At the r²SCAN+rVV10 level, the reaction O-H* + O-Hf(OMe)3* → (O)2Hf(OMe)2* + MeOH (later ligand exchange; following O-H* + Hf(OMe)4 → O-Hf(OMe)3* + MeOH; the grafted Hf is bonded to two O of the surface) on hydroxylated monoclinic HfO2(-111), with 2.3 terminal OH and 2.3 bridging OH per nm² (1.31 nm² cell) (remark: this method missed its lab check on barriers; the path ends above the lowest product, and the step's own rise may be far lower) shows an overall energy barrier including desorption (largest rise from any state to a later one) of 3.51 eV. According to rev-vdW-DF2, B diffusion away from the bulk at the Al-terminated NiAl(100) surface (1.5 B nm⁻², initial state: lowest-energy site 2.15–4.3 Å deep, final state: lowest-energy site ≤ 2.15 Å deep) (remark: not checked against measurements; run without spin, though it may be magnetic; a lower route may have been missed) has an overall ΔE‡ (no ZPE correction) of 0.23 eV, a zero-point energy correction to the barrier of -0.02 eV and a kinetic prefactor (300 °C) of 7.3e+12 s⁻¹. At the RPBE//r²SCAN+rVV10 level, the ligand transfer F* + Al(C2H5)3 → C2H5* + AlF(C2H5)2, which hands C2H5 to a top Al atom (originally bonded to 2 O and 2 F) on amorphous Al2O3 with 7.2 F per nm² (1.11 nm² cell) (remark: r2SCAN+rVV10 missed its lab check on barriers; a higher saddle may lie on the way; a more strongly bound state lies off this path; one patch of a glass that a learned potential made; the surface is metastable, as it has a lower form) shows an overall barrier including desorption (largest rise from any state to a later one) of 0.60 eV. According to rev-vdW-DF2//r²SCAN+rVV10, the ligand transfer F* + AlCl(CH3)2 → Cl* + AlF(CH3)2, which hands Cl to a top Zn atom (originally bonded to 4 F and 1 O; already with 1 Cl in place of as many F) on fluorinated wurtzite ZnO (10-10) surface with an F coverage of 11.9 nm⁻² (surface unit cell of 1.34 nm²) (remark: r2SCAN+rVV10 missed its lab check on barriers; a higher saddle may lie on the way; a lower path may exist; a more strongly bound state lies off this path; the surface is metastable, as it has a lower form) has an overall barrier including desorption (largest rise from any state to a later one) of 1.36 eV. At the RPBE//r²SCAN+rVV10 level, the reaction O-H* + SiH3(NiPr2) → O-SiH3* + HNiPr2 (first ligand exchange) on monoclinic ZrO2(-111) surface, hydroxylated to 2.3 terminal OH nm⁻² and 2.3 bridging OH nm⁻², with 2.3 H2O nm⁻² (surface cell area 1.33 nm²) (remark: r2SCAN+rVV10 missed its lab check on barriers; other bonds change too; the path ends above the lowest product, and the step's own rise may be far lower) shows an overall energy barrier including desorption (largest rise from any state to a later one) of 1.09 eV. According to ωB97M-V//r²SCAN+rVV10, the reaction O-Co(C5H5)* + N2H4 → O-Co(NHNH2)* + CpH (co-reactant's ligand exchange; following O-H* + CoCp2 → O-Co(C5H5)* + CpH; the grafted Co is bonded to one O and one OH of the surface) on α-cristobalite SiO2(101) with 4.9 single silanols per nm² (1.63 nm² cell) (remark: r2SCAN+rVV10 missed its lab check on barriers; a lower path may exist; a spin crossing wasn't calculated; its electronic state is in doubt; other bonds change too; the reference surface isn't in its lowest form) has an overall energy barrier including desorption (largest rise from any state to a later one) of 2.31 eV. At the rev-vdW-DF2 level, inward diffusion of C at the ferromagnetic Co(0001) surface (2.1 C atoms/nm², from its most stable site up to 2.15 Å deep to that 2.15 to 4.3 Å deep) (remark: this method missed its lab check; a lower route may have been missed) shows an overall ΔE‡ (no ZPE correction) of 1.81 eV, a zero-point energy correction to the barrier of -0.02 eV and a kinetic prefactor (300 °C) of 8e+12 s⁻¹. At the RPBE on rescaled rev-vdW-DF2 geometries level, outward diffusion of O at the Pt(111) surface (the most weakly bound atom of an adsorbed layer of 10.6 O atoms/nm² (5 per cell), with the others left on the surface, from its most stable site up to 2.15 Å deep to that on the surface) (remark: not checked against measurements; the layer reconstructs the surface, and other reconstructions may be lower) shows an overall ΔE‡ (no ZPE correction) of 0.89 eV. According to RPBE on rescaled rev-vdW-DF2 geometries, outward diffusion of B at the W(100) surface (1.2 B atoms/nm², from its most stable site 2.15 to 4.3 Å deep to that up to 2.15 Å deep) (remark: not checked against measurements; a lower route may have been missed) has an overall ΔE‡ (no ZPE correction) of 1.80 eV. At the RPBE on rescaled rev-vdW-DF2 geometries level, inward diffusive transport of chlorine at the aluminum termination of θ-CuAl2(001) (1.4 Cl/nm², most stable site at depth ≤ 2.15 Å → most stable site at 2.15–5 Å depth) (remark: not checked against measurements) shows an overall ΔE‡ (no ZPE correction) of 0.64 eV. According to RPBE//r²SCAN+rVV10, the reaction O-H* + InMe2(dmp) → O-InMe2* + NMe2Pr (first ligand exchange; dmp = 3-dimethylaminopropyl) on hydroxylated bixbyite In2O3(111) surface with a bridging OH density of 3.4 nm⁻² (surface cell area 1.78 nm²) (remark: r2SCAN+rVV10 missed its lab check on barriers; a higher saddle may lie on the way; the path ends above the lowest product, and the step's own rise may be far lower) has an overall energy barrier including desorption (largest rise from any state to a later one) of 1.47 eV. According to r²SCAN+rVV10, the ligand transfer F* + Si(CH3)3(OCH3) → OCH3* + SiF(CH3)3, which hands OCH3 to a top Li atom (originally bonded to 5 F) on (100) LiF (surface unit cell of 1.18 nm²) (remark: this method missed its lab check on barriers; a lower path may exist; a surface atom is also pulled from its site; the product has a lower form) has an overall barrier including desorption (largest rise from any state to a later one) of 3.18 eV. At the HSE06-D3(BJ)//r²SCAN+rVV10 level, the reaction O-Sn(iPr)(NMe2)2* + H2O → O-Sn(iPr)(NMe2)(OH)* + HNMe2 (co-reactant's ligand exchange; following O-H* + Sn(iPr)(NMe2)3 → O-Sn(iPr)(NMe2)2* + HNMe2; the grafted Sn is bonded to one O and two OH of the surface) on hydroxylated β-Ga2O3(010), with 5.8 terminal OH and 5.8 bridging OH per nm² (1.37 nm² cell) (remark: r2SCAN+rVV10 missed its lab check on barriers; a barrierless path may exist; a higher saddle may lie on the way; other bonds change too; the barrier may be largely the molecule's release from another site; the path ends above the lowest product, and the step's own rise may be far lower; the reference surface relaxed to a lower form) shows an overall energy barrier including desorption (largest rise from any state to a later one) of 1.16 eV. At the HSE06-D3(BJ)//r²SCAN+rVV10 level, the ligand transfer F* + SiBr4 → Br* + SiFBr3, which hands Br to a top Al atom (originally bonded to 6 F) on α-AlF3(01-12) at its sixfold site (1.92 nm² cell) (remark: r2SCAN+rVV10 missed its lab check on barriers; a more strongly bound state lies off this path; the saddle may be that of another motion) shows an overall barrier including desorption (largest rise from any state to a later one) of 0.60 eV. According to RPBE on rescaled rev-vdW-DF2 geometries, inward diffusion of H at the Si-terminated PtSi(011) surface (axes b < a < c, the most weakly bound atom of an adsorbed layer of 10.1 H atoms/nm² (8 per cell), with the others left on the surface, from its most stable site on the surface to that up to 2.37 Å deep) (remark: not checked against measurements; metastable, as a structure with two adatoms bonded lies lower) has an overall ΔE‡ (no ZPE correction) of 1.32 eV. At the ωB97M-V//r²SCAN+rVV10 level, the ligand transfer F* + HI → I* + HF, which hands I to a top In atom (originally bonded to 6 F) on (01-12) InF3 (surface unit cell of 1.17 nm²) (remark: r2SCAN+rVV10 missed its lab check on barriers; a more strongly bound state lies off this path) shows an overall barrier including desorption (largest rise from any state to a later one) of 0.44 eV.